[HSE06] ordered Sn0.5Ge0.5SSe, nanosheet: calculated bandgap energy = 1.1 eV
[r2SCAN] ordered PbZr0.5Ti0.5O3 [Pmm2, #25], +0.5% biaxial strain in the (010) plane: E(ε) − E(0) = 0.216 meV per atom, mean in-plane stress σ∥ (positive = tensile) = 0.950 GPa
[LDA] ZrGeS3Se [P3m1] (remark: doubtful: it includes the strain energy of another functional's geometry): enthalpy of formation = -1.0 eV atom⁻¹
[PBEsol] GaN4Sc2Y [P1, #1]: calculated min. direct gap = 0.647 eV
[PBE+D3(BJ)] AlB5Sb6 [P-6m2, #187]: theoretical density = 5.335 g/cm3, nearest-neighbor distance averaged over all atoms = 2.305 Å, a = 3.911 Å, length of lattice vector c = 19.07 Å, ⟨d⟩ from the Sb site to its 3 NNs = 2.305 Å
[PBEsol] CoPtRuSi6 [P-3m1, #164], P-3m1 order with 33% unlike pairs: density of electronic states g(E) within roughly 0.4 eV on either side of the Fermi level = 0.343 states/eV per atom, energy relative to the P3m1 ordering = 1.601 meV per atom
[HSE06] As2BGa [P-4m2, #115], on the lattice of AlBAs2: calculated bandgap energy = 1.0 eV
[SevenNet-0 (machine-learned potential)] CaHgOS [P6_3mc, #186], +0.8% biaxial strain in the (0001) plane: average volume per atom = 21 Å³ per atom